First-principles data

Crystal & System & Theory & Remark & Lower limit of log10 of the uptake rate on H-terminated SiGe over that on SiO2 (400 °C) & Lower limit of log10 of the uptake rate on H-terminated SiGe over that on SiO2 (500 °C) & Lower limit of log10 of the uptake rate on H-terminated SiGe over that on SiO2 (600 °C) & Upper limit of log10 of the uptake rate on H-terminated SiGe over that on SiO2 (400 °C) & Upper limit of log10 of the uptake rate on H-terminated SiGe over that on SiO2 (500 °C) & Upper limit of log10 of the uptake rate on H-terminated SiGe over that on SiO2 (600 °C) \\
\hline
Si0.5Ge0.5(100)-(2×1), with one H on each dimer atom versus amorphous SiO2 with 4.1 OH per nm² & initial uptake of PCl3 with no inhibitor, p$_{precursor}$ = 10 Pa & transition-state theory on optB88-vdW//r2SCAN+rVV10 (no better than guessing on published processes) & r2SCAN+rVV10 missed its lab check on sticking probabilities; first steps on ideal surfaces, not a film's selectivity; one patch of a glass that a learned potential made; the limits are for a further step that takes 1 s or no time; the slab has a lower form; this approach missed its lab check on selectivity; uptake on H-terminated SiGe may be too low & -2.7 & -2.8 & -3.9 & -0.4 & -0.4 & -0.3 \\